First-principles data

180° ferroelectric domain wall parallel to (110) in the polar orthorhombic (Pca2_1) phase of Hf0.5Zr0.5O2, with the tetragonal pattern reversed and the polar layers in register, cations ordered in planes that alternate along c by PBEsol (remark: not checked against measurements) -> domain wall energy per unit area 159.8 mJ/m², E_b for moving the whole wall by one step via oxygen crossing the cation plane 50.5 mJ/m², polarization step across the DW, with oxygen crossing the cation plane 134.1 μC cm⁻²
180° ferroelectric domain wall parallel to (010) in the polar orthorhombic (Pca2_1) phase of ZrO2, with the tetragonal pattern kept and the polar layers shifted by half a cell, at -3% biaxial strain across the polar axis by HSE06 on r2SCAN+rVV10 geometries (remark: not checked against measurements) -> domain wall energy per unit area 296 mJ/m², barrier to translate the whole wall by one step with each O remaining in its original cation tetrahedron 18.4 mJ/m²
180° ferroelectric domain wall parallel to (010) in the polar orthorhombic (Pca2_1) phase of Zr0.982Si0.018O2, with the tetragonal pattern reversed and the polar layers in register, which is locally Pbca, one random arrangement of 168 sites by HSE06 on r2SCAN+rVV10 geometries (remark: not checked against measurements) -> domain wall energy per unit area 12 mJ/m²
180° ferroelectric domain wall parallel to (100) in the polar orthorhombic (Pca2_1) phase of HfO2, with the tetragonal pattern kept and the polar layers in register, strained across the polar axis by +3% along a and 0% along b by r2SCAN+rVV10 (remark: not checked against measurements) -> domain wall energy per unit area 262 mJ/m², barrier to translate the whole wall by one step with each O remaining in its original cation tetrahedron 121.5 mJ/m², critical field for rigid domain-wall motion at 0 K with oxygen remaining in its cation tetrahedron 12 MV/cm, polarization jump across the domain wall, O kept within its cation tetrahedron 94.1 μC cm⁻², dilatation normal to the domain wall 6 pm
180° ferroelectric domain wall lying in the (10-10) plane of wurtzite Zn0.750Ca0.250O, the zigzag inversion boundary IDB*, one random arrangement of 216 sites by r2SCAN on r2SCAN+rVV10 geometries (remark: not checked against measurements) -> domain wall energy per unit area 95 mJ/m², mean domain-wall motion barrier (rigid planar wall, one step) 163 mJ/m²
the 180° domain wall on (10-10) in wurtzite GaN, the zigzag inversion boundary IDB* by r2SCAN (remark: not checked against measurements) -> domain wall energy per unit area 322.2 mJ/m², domain-wall migration barrier per unit area 550.2 mJ/m², ΔP across the domain wall 267.2 μC cm⁻²
180° ferroelectric domain wall lying in the (11-20) plane of wurtzite Al0.667Sc0.167Ga0.167N, the armchair inversion boundary, one random arrangement of 240 sites by HSE06 on r2SCAN+rVV10 geometries (remark: not checked against measurements) -> domain wall energy per unit area 254 mJ/m², mean domain-wall motion barrier (rigid planar wall, one step) 252 mJ/m²
180° ferroelectric domain wall lying in the (21-30) plane of wurtzite SiC, an IDB* with a kink every 2½ cells, whose step moves those kinks by r2SCAN (remark: not checked against measurements) -> domain wall energy per unit area 522.4 mJ/m², domain-wall migration barrier per unit area 383.4 mJ/m², ΔP across the domain wall 381.9 μC cm⁻²